Computed values

We ran DFT-PBEsol on GaN (wurtzite), Sr content 12.5% and Ge content 12.5% of cation sites (stress-free, one quasi-random Ga36Sr6Ge6N48 cell) (remark: the same calculation in HSE06 missed its lab check) and found that its computed band gap (counting any defect levels) is 0.56 eV. When Ce-substituted Pca2₁ Hf0.5Zr0.5O2, 6.25% of cation sites (clamped to the polar phase's (111) plane at 0% biaxial strain, in its own lowest orientation, one quasi-random Hf15Zr15Ce2O64 cell) is calculated with DFT (LDA) (remark: not checked against measurements), the computed band gap (counting any defect levels) is 2.15 eV. When a 5-layer stack of BN in Ab Bc Ca Ab Ca stacking (sites lettered from the bottom, anions in capitals) is calculated with rev-vdW-DF2 with spin-orbit coupling (remark: not checked against measurements), the computed band gap is 3.98 eV. When wurtzite Zn0.67Mg0.33O with Be on 16.7% of the cation sites (stress-free, one quasi-random Zn24Mg16Be8O48 cell) is calculated with DFT-HSE06 (remark: this method missed its lab check), the computed band gap (counting any defect levels) is 3.82 eV. We ran HSE06 on r2SCAN+rVV10 geometries on the 4-layer hexagonal (4H) form of SrGeO3 (stress-free, space group P21) (remark: not checked against measurements; the 4H hexagonal cell's phonons weren't tested) and found that its computed band gap is 4.11 eV. We ran DFT-HSE06 on w-Al0.75Sc0.25N with 6.25% Si and 2.08% compensating vacancies on the cation sublattice (stress-free, one quasi-random Al32Sc12Si3N48 cell) (remark: this method missed its lab check) and found that its computed band gap (counting any defect levels) is 4.04 eV. We ran HSE06 on r2SCAN+rVV10 geometries on cation-anion co-doped m-HfO2 (P21/c), La on 3.12% of cation sites, F on 1.56% of anion sites (stress-free, one quasi-random Hf31LaO63F cell) (remark: not checked against measurements) and found that its computed band gap (counting any defect levels) is 5.72 eV. When a 3-layer stack of H-MoTe2 in AbA BcB CaC stacking (sites lettered from the bottom, anions in capitals) is calculated with HSE06 on r2SCAN+rVV10 geometries (remark: not checked against measurements), the computed band gap is 1.40 eV. We ran HSE06 on r2SCAN+rVV10 geometries on antipolar orthorhombic HfO2 (Pbca) with 3.12% of the cations replaced by Ta and 1.56% of the anions by N (stress-free, one quasi-random Hf31TaO63N cell) (remark: not checked against measurements) and found that its computed band gap (counting any defect levels) is 5.26 eV. We ran HSE06 on r2SCAN+rVV10 geometries on CaTiO3 (perovskite, 8 f.u.) with Ga-for-Ti substitution (×1) and interstitial H (×1) (lowest arrangement found, stress-free, space group P1) (remark: not checked against measurements) and found that its computed band gap is 3.98 eV. When w-AlN with 12.5% Si and 4.17% compensating vacancies on the cation sublattice (stress-free, one quasi-random Al40Si6N48 cell, uniform polarization reversal through the layered hexagonal structure) is calculated with HSE06 on r2SCAN+rVV10 geometries, the computed band gap (at the transition state) is 4.45 eV. We ran HSE06 on r2SCAN+rVV10 geometries on Lu,Nb co-doped antipolar orthorhombic Pbca ZrO2 with 6.25% Lu and 6.25% Nb on the cation sites (stress-free, one quasi-random Zr28Lu2Nb2O64 cell) (remark: not checked against measurements) and found that its computed band gap (counting any defect levels) is 4.72 eV. We ran HSE06 on r2SCAN+rVV10 geometries on tetragonal (P42/nmc) ZrO2 with Ge on 18.8% of the cation sites (stress-free, one quasi-random Zr26Ge6O64 cell) (remark: not checked against measurements) and found that its computed band gap (counting any defect levels) is 5.10 eV. When Hf0.25Zr0.75O2 in the tetragonal P42/nmc structure with Sc replacing 6.25% of the cations, charge-balanced by vacancies on 1.56% of the O sites (stress-free, one quasi-random Zr23Hf7Sc2O63 cell) is calculated with DFT-HSE06 (remark: not checked against measurements), the computed band gap (counting any defect levels) is 5.69 eV. When Si-substituted Pca2₁ Hf0.5Zr0.5O2, 6.25% of cation sites (clamped to the polar phase's (001) plane at -1% biaxial strain, in its own lowest orientation, one quasi-random Hf15Zr15Si2O64 cell) is calculated with HSE06 on r2SCAN+rVV10 geometries (remark: not checked against measurements), the computed band gap (counting any defect levels) is 5.73 eV. We ran HSE06 on r2SCAN+rVV10 geometries on a SrTiO3–CaTiO3 perovskite superlattice with (110) orientation (1 and 1 cation planes in turn, stress-free, space group P42mc) (remark: not checked against measurements) and found that its computed band gap is 3.77 eV. When polar orthorhombic (Pca21) Hf0.5Zr0.5O2 with Nb on 12.5% of the cation sites and N on 6.25% of the anion sites (stress-free, one quasi-random Hf14Zr14Nb4O60N4 cell, uniform polarization reversal with the polar and spacer layers swapping roles) is calculated with HSE06 on r2SCAN+rVV10 geometries (remark: another path to the same state is lower), the computed band gap (at the transition state) is 3.98 eV. We ran HSE06 on r2SCAN+rVV10 geometries on monolayer SnTe in the SnS structure (at -2% strain along the zigzag axis with the other axis held, relaxed from a polar start) (remark: not checked against measurements) and found that its computed band gap is 0.79 eV. We ran HSE06 on r2SCAN+rVV10 geometries on polar orthorhombic (Pca21) Hf0.5Zr0.5O2 with Sr on 3.12% of the cation sites and compensating vacancies on 1.56% of the O sites ((111) film at +2% biaxial strain, one quasi-random Zr16Hf15SrO63 cell) (remark: not checked against measurements) and found that its computed band gap (counting any defect levels) is 5.14 eV. When Sb-doped polar orthorhombic HfO2 (Pca2₁) with Sb on 18.8% of cation sites and charge-compensating vacancies on 4.69% of O sites (stress-free, one quasi-random Hf26Sb6O61 cell) is calculated with HSE06 on r2SCAN+rVV10 geometries (remark: not checked against measurements), the computed band gap (counting any defect levels) is 3.49 eV. We ran HSE06 on r2SCAN+rVV10 geometries on zincblende GaN with 8.33% Er cation substitution (stress-free, one quasi-random Ga44Er4N48 cell) (remark: this method missed its lab check; 4f levels left out) and found that its computed band gap (counting any defect levels) is 3.09 eV. We ran DFT-PBEsol on rock salt Al0.75Sc0.25N with B on 12.5% of the cation sites (stress-free, one quasi-random Al30Sc12B6N48 cell) (remark: the same calculation in HSE06 missed its lab check) and found that its computed band gap (counting any defect levels) is 1.87 eV. When polar orthorhombic (Pca21) Hf0.25Zr0.75O2 with uncompensated vacancies on 3.12% of the O sites (stress-free, one quasi-random Zr24Hf8O62 cell, uniform polarization reversal with oxygen crossing the cation planes, through Pbcm) is calculated with HSE06 on r2SCAN+rVV10 geometries, the computed band gap (at the transition state) is 2.58 eV. When an AbC AbC-stacked parallel SnSe2-on-ZrSe2 heterobilayer (sites lettered from the bottom, anions in capitals, strained to a common lattice) is calculated with HSE06 on r2SCAN+rVV10 geometries (remark: not checked against measurements), the computed band gap is 1.10 eV.